[HSE06-D3(BJ)//r2SCAN+rVV10] fluorinated (0001)-oriented alpha-phase Al2O3, fluorine areal density 15.3×10¹⁴ cm⁻², ligand transfer F* + SiBr4 → Br* + SiFBr3, which hands Br to a top Al atom (originally bonded to 3 O and 3 F), surface area of 1.37 nm² per cell (remark: not checked against measurements; a surface atom is also pulled from its site): reaction energy (from the separated reactants to the adsorbed products, before desorption) = 1.73 eV
[optB88-vdW//rev-vdW-DF2] decomposition of chemisorbed or physisorbed CH3 to surface-bound CH2 and H on Si/Ti-terminated Ti5Si3(0001) (remark: not checked against measurements; the program warned about an electronic state): reaction energy (each species adsorbed separately) = -0.59 eV
[rev-vdW-DF2//r2SCAN+rVV10] (0001)-oriented β-Si3N4 covered by NH2 and NH species at respective areal densities of 6.0 and 6.0 per nm², etch step (*N)2(*NH)Sn(NH2) + HCl(g) → (*N)2(*NH)SnCl + NH3(g) (HCl replacing NH2; Sn in place of the reacting Si atom), simulation cell of 1.50 nm² (remark: not checked against measurements): reaction energy (from the separated reactants to the separated products) = -0.98 eV, reaction energy (from the separated reactants to the adsorbed products, before desorption) = -1.03 eV, desorption energy of the gaseous product = 0.06 eV
[HSE06-D3(BJ)//r2SCAN+rVV10] (110) diamond surface with H coverage, reaction Cl(g) + H* → HCl(g) (abstraction by a radical) at a surface C atom, A = 1.07 nm² per surface cell (remark: not checked against measurements): reaction energy (from the separated reactants to the separated products) = -0.28 eV
[rev-vdW-DF2] the reaction CH3C(CH2)N* → CH2C(CH2)N* + H* on Al-terminated NiAl(100) (remark: not checked against measurements): reaction energy (each species adsorbed separately) = -0.96 eV
[RPBE//rev-vdW-DF2] CH3CH2CH2CH2(ads) → CH3CH2CHCH2(ads) + H(ads) on the Ir(100) surface (remark: not checked against measurements): reaction energy (each species adsorbed separately) = -0.38 eV
[r2SCAN+rVV10] pristine amorphous InGaZnO4, etch step (*Br)(*O)2ZnBr → the surface without it + ZnBr2(g) (ZnBr2 leaving; once the site has reacted with 2 HBr), at the Zn that starts bonded to O at 1.92, O at 2.03, Br at 2.33 and Br at 2.63 Å, whose 1.92 Å bond breaks, whose 2.03 Å bond breaks, 1.16 nm² cell (remark: not checked against measurements; it's only for a move to another site; one patch of a glass that a learned potential made; other bonds change too): reaction energy (to the adsorbed products, before desorption) = 0.61 eV
[rev-vdW-DF2] the reaction POF3* → PF2O* + F* on Pt(111) (remark: not checked against measurements): reaction energy (each species adsorbed separately) = 0.19 eV